Relaxed structures from a DFT study of the etch step (*Ge)(*GeH)(*Si)Si(OH) + HBr(g) → (*Ge)(*Si)SiBr(OH) + *GeH2 (HBr breaking the Si-Ge dimer bond) on Si0.5Ge0.5(100), with OH on each dimer's Si and H on its Ge, on alternate sides of the row

They can include metastable forms, forms that only their symmetry keeps from distorting, and reference structures, such as a clean host or a free molecule. Many lattices were held, and may come from another functional. Learned potentials proposed many of the starting structures, and made any amorphous part.

A slab (1 Br, 28 Ge, 25 H, 4 O and 28 Si atoms), relaxed in r2SCAN+rVV10 with the first 32 atoms held:
86
Lattice="11.0667 0 0 0 11.0667 0 0 0 27.5" pbc="T T F"
H 3.598 0.842 6.015
H 9.121 0.841 6.005
H 4.704 1.916 6.021
H 10.257 1.954 6.036
H 0.807 3.582 6.037
H 6.372 3.599 6.017
H 1.93 4.685 6.029
H 7.483 4.721 6.046
H 9.133 6.326 6.044
H 3.584 6.371 6
H 4.724 7.489 6.036
H 10.237 7.505 6.044
H 0.831 9.102 6.049
H 6.342 9.119 6.042
H 1.928 10.234 6.017
H 7.467 10.225 6.018
Ge 2.767 0 6.959
Ge 8.3 0 6.959
Si 0 2.767 6.959
Ge 5.533 2.767 6.959
Ge 2.767 5.533 6.959
Si 8.3 5.533 6.959
Si 0 8.3 6.959
Si 5.533 8.3 6.959
Si 1.383 1.383 8.343
Ge 6.917 1.383 8.343
Si 4.15 4.15 8.343
Ge 9.683 4.15 8.343
Si 1.383 6.917 8.343
Si 6.917 6.917 8.343
Ge 4.15 9.683 8.343
Ge 9.683 9.683 8.343
Si 2.721 2.811 9.673
Si 0.052 5.516 9.704
Ge 5.536 5.529 9.725
Ge 2.754 8.278 9.746
Si 8.255 8.304 9.689
Si 5.547 11.051 9.717
Ge 0.001 0.042 9.765
Ge 8.333 2.738 9.792
Ge 4.111 1.388 10.99
Ge 9.665 6.904 10.992
Si 1.364 4.128 11.132
Si 6.936 4.159 11.073
Si 1.398 9.699 11.069
Si 9.717 1.396 11.234
Ge 4.163 6.914 11.225
Ge 6.904 9.669 11.17
Ge 5.533 2.77 12.386
Si 8.286 5.538 12.366
Ge 11.052 8.324 12.387
Si 2.77 11.052 12.368
Si 0.038 2.763 12.573
Ge 2.72 5.494 12.618
Si 5.535 8.307 12.64
Ge 8.337 11.061 12.643
Si 1.444 1.285 13.817
Si 6.988 6.847 13.836
Si 4.091 9.771 13.845
Ge 9.654 4.24 13.862
Si 9.767 9.613 13.933
Ge 6.829 1.427 13.961
Ge 4.2 4.074 13.964
Ge 1.301 6.988 13.955
Si 4.982 0.451 15.146
Si 6.066 5.07 15.087
Ge 8.801 7.768 15.132
Ge 2.269 8.896 15.138
Si 0.486 10.606 15.094
Ge 3.24 2.165 15.157
Ge 7.793 3.325 15.16
Si 10.548 6.04 15.177
H 2.804 2.499 16.602
H 8.173 3.01 16.618
O 5.586 5.531 16.643
H 8.35 8.134 16.569
H 2.671 8.554 16.59
O 11.056 11.047 16.613
O 5.275 0.071 16.733
O 10.857 5.613 16.736
H 5.962 10.488 16.909
H 0.719 5.575 17.014
H 0.617 0.464 17.159
H 6.262 5.906 17.219
H 4.11 5.524 17.36
Br 2.87 5.543 18.161

A slab (1 Br, 28 Ge, 25 H, 4 O and 28 Si atoms), relaxed in r2SCAN+rVV10 with the first 32 atoms held:
86
Lattice="11.0667 0 0 0 11.0667 0 0 0 27.5" pbc="T T F"
H 3.598 0.842 6.015
H 9.121 0.841 6.005
H 4.704 1.916 6.021
H 10.257 1.954 6.036
H 0.807 3.582 6.037
H 6.372 3.599 6.017
H 1.93 4.685 6.029
H 7.483 4.721 6.046
H 9.133 6.326 6.044
H 3.584 6.371 6
H 4.724 7.489 6.036
H 10.237 7.505 6.044
H 0.831 9.102 6.049
H 6.342 9.119 6.042
H 1.928 10.234 6.017
H 7.467 10.225 6.018
Ge 2.767 0 6.959
Ge 8.3 0 6.959
Si 0 2.767 6.959
Ge 5.533 2.767 6.959
Ge 2.767 5.533 6.959
Si 8.3 5.533 6.959
Si 0 8.3 6.959
Si 5.533 8.3 6.959
Si 1.383 1.383 8.343
Ge 6.917 1.383 8.343
Si 4.15 4.15 8.343
Ge 9.683 4.15 8.343
Si 1.383 6.917 8.343
Si 6.917 6.917 8.343
Ge 4.15 9.683 8.343
Ge 9.683 9.683 8.343
Si 2.723 2.808 9.672
Si 0.051 5.517 9.705
Ge 5.536 5.531 9.727
Ge 2.755 8.278 9.745
Si 8.254 8.304 9.689
Si 5.548 11.048 9.719
Ge 0.003 0.041 9.765
Ge 8.334 2.738 9.791
Ge 4.114 1.386 10.991
Ge 9.663 6.908 10.994
Si 1.368 4.129 11.127
Si 6.936 4.16 11.072
Si 1.401 9.698 11.07
Si 9.716 1.394 11.231
Ge 4.164 6.919 11.226
Ge 6.906 9.668 11.176
Ge 5.539 2.767 12.384
Si 8.279 5.544 12.368
Ge 11.051 8.329 12.387
Si 2.775 11.049 12.372
Si 0.041 2.762 12.564
Ge 2.728 5.492 12.614
Ge 8.339 11.061 12.645
Si 5.538 8.305 12.651
Si 1.449 1.289 13.811
Ge 9.651 4.232 13.846
Si 6.99 6.847 13.861
Ge 1.293 6.978 13.945
Si 9.768 9.615 13.937
Si 4.092 9.769 13.858
Ge 6.828 1.421 13.96
Ge 4.214 4.081 13.961
Ge 3.245 2.172 15.147
Si 6.096 5.044 15.105
Ge 8.806 7.778 15.143
Ge 2.257 8.889 15.132
Si 0.486 10.616 15.091
Si 4.99 0.441 15.157
Ge 7.814 3.302 15.158
Si 10.531 6.027 15.156
H 2.782 2.514 16.584
H 8.214 2.995 16.609
H 8.376 8.139 16.583
H 2.657 8.539 16.589
O 0.014 11.062 16.617
O 5.795 5.391 16.734
O 10.864 5.459 16.677
O 5.329 10.984 16.686
H 5.169 6.099 16.928
H 0.592 0.6 17.092
H 5.541 0.621 17.317
H 0.005 6.108 17.356
H 5.629 4.065 17.743
Br 5.503 2.885 18.618

A slab (1 Br, 28 Ge, 25 H, 4 O and 28 Si atoms), relaxed in r2SCAN+rVV10 with the first 32 atoms held:
86
Lattice="11.0667 0 0 0 11.0667 0 0 0 27.5" pbc="T T F"
H 3.598 0.842 6.015
H 9.121 0.841 6.005
H 4.704 1.916 6.021
H 10.257 1.954 6.036
H 0.807 3.582 6.037
H 6.372 3.599 6.017
H 1.93 4.685 6.029
H 7.483 4.721 6.046
H 9.133 6.326 6.044
H 3.584 6.371 6
H 4.724 7.489 6.036
H 10.237 7.505 6.044
H 0.831 9.102 6.049
H 6.342 9.119 6.042
H 1.928 10.234 6.017
H 7.467 10.225 6.018
Ge 2.767 0 6.959
Ge 8.3 0 6.959
Si 0 2.767 6.959
Ge 5.533 2.767 6.959
Ge 2.767 5.533 6.959
Si 8.3 5.533 6.959
Si 0 8.3 6.959
Si 5.533 8.3 6.959
Si 1.383 1.383 8.343
Ge 6.917 1.383 8.343
Si 4.15 4.15 8.343
Ge 9.683 4.15 8.343
Si 1.383 6.917 8.343
Si 6.917 6.917 8.343
Ge 4.15 9.683 8.343
Ge 9.683 9.683 8.343
Si 2.743 2.804 9.674
Si 0.037 5.521 9.704
Ge 5.531 5.535 9.728
Ge 2.752 8.281 9.746
Si 8.264 8.278 9.687
Si 5.539 11.065 9.715
Ge 11.065 0.046 9.765
Ge 8.336 2.738 9.793
Ge 4.145 1.414 11.037
Ge 9.641 6.872 11.04
Si 1.373 4.134 11.09
Si 6.935 4.163 11.07
Si 1.396 9.702 11.067
Ge 6.9 9.66 11.116
Si 9.717 1.399 11.239
Ge 4.156 6.918 11.23
Si 2.763 0.004 12.368
Si 8.234 5.501 12.439
Ge 11.041 8.326 12.382
Si 0.069 2.79 12.539
Ge 5.58 2.818 12.455
Ge 2.695 5.488 12.6
Si 5.537 8.338 12.61
Ge 8.313 11.021 12.589
Si 1.442 1.306 13.816
Si 4.067 9.77 13.831
Ge 9.68 4.212 13.876
Si 6.969 6.902 13.852
Ge 1.278 6.982 13.944
Si 9.759 9.626 13.913
Ge 6.841 1.362 13.958
Ge 4.167 4.088 13.974
Si 4.975 0.419 15.143
Ge 8.798 7.801 15.142
Ge 2.232 8.899 15.115
Si 0.492 10.61 15.077
H 9.694 1.383 15.203
Ge 3.24 2.167 15.173
Ge 8.6 2.482 15.211
Si 5.438 5.709 15.185
Si 10.524 6.038 15.176
O 4.293 6.738 15.777
H 4.586 7.438 16.373
H 2.812 2.502 16.619
H 8.364 8.175 16.578
H 2.581 8.632 16.597
H 8.373 2.779 16.692
O 10.871 5.484 16.697
O 0.234 10.946 16.683
O 5.32 10.885 16.653
H 10.664 0.58 16.861
Br 6.47 4.878 17.004
H 5.591 0.452 17.323
H 0.251 6.091 17.295

A slab (1 Br, 28 Ge, 25 H, 4 O and 28 Si atoms), relaxed in r2SCAN+rVV10 with the first 32 atoms held:
86
Lattice="11.0667 0 0 0 11.0667 0 0 0 27.5" pbc="T T F"
H 3.598 0.842 6.015
H 9.121 0.841 6.005
H 4.704 1.916 6.021
H 10.257 1.954 6.036
H 0.807 3.582 6.037
H 6.372 3.599 6.017
H 1.93 4.685 6.029
H 7.483 4.721 6.046
H 9.133 6.326 6.044
H 3.584 6.371 6
H 4.724 7.489 6.036
H 10.237 7.505 6.044
H 0.831 9.102 6.049
H 6.342 9.119 6.042
H 1.928 10.234 6.017
H 7.467 10.225 6.018
Ge 2.767 0 6.959
Ge 8.3 0 6.959
Si 0 2.767 6.959
Ge 5.533 2.767 6.959
Ge 2.767 5.533 6.959
Si 8.3 5.533 6.959
Si 0 8.3 6.959
Si 5.533 8.3 6.959
Si 1.383 1.383 8.343
Ge 6.917 1.383 8.343
Si 4.15 4.15 8.343
Ge 9.683 4.15 8.343
Si 1.383 6.917 8.343
Si 6.917 6.917 8.343
Ge 4.15 9.683 8.343
Ge 9.683 9.683 8.343
Si 2.721 2.811 9.673
Si 0.052 5.516 9.704
Ge 5.537 5.528 9.725
Ge 2.755 8.276 9.746
Si 8.255 8.303 9.689
Si 5.547 11.051 9.718
Ge 0.003 0.041 9.765
Ge 8.334 2.738 9.792
Ge 4.11 1.386 10.992
Ge 9.665 6.904 10.993
Si 1.365 4.128 11.132
Si 6.937 4.159 11.073
Si 1.399 9.697 11.07
Si 9.721 1.396 11.232
Ge 4.165 6.913 11.225
Ge 6.904 9.669 11.171
Ge 5.532 2.771 12.385
Si 8.286 5.537 12.367
Ge 11.054 8.322 12.388
Si 2.771 11.049 12.371
Si 0.041 2.763 12.575
Ge 2.721 5.493 12.618
Si 5.535 8.307 12.641
Ge 8.342 11.06 12.639
Si 1.447 1.283 13.82
Si 6.985 6.844 13.837
Si 4.09 9.767 13.849
Ge 9.654 4.239 13.865
Si 9.767 9.61 13.932
Ge 6.834 1.426 13.954
Ge 4.197 4.07 13.968
Ge 1.3 6.985 13.957
Si 4.994 0.447 15.142
Si 6.063 5.067 15.088
Ge 8.797 7.767 15.13
Ge 2.266 8.892 15.144
Si 0.485 10.605 15.095
Ge 3.245 2.155 15.161
Ge 7.791 3.323 15.161
Si 10.543 6.042 15.179
H 2.817 2.484 16.61
H 8.165 3.013 16.622
O 5.583 5.52 16.646
H 8.349 8.134 16.568
H 2.67 8.552 16.596
O 11.051 11.047 16.613
O 5.298 0.073 16.728
O 10.846 5.63 16.744
H 6.066 10.591 16.915
H 0.708 5.566 17.017
H 0.603 0.483 17.152
H 6.265 5.845 17.244
H 4.108 5.487 17.36
Br 2.865 5.475 18.159
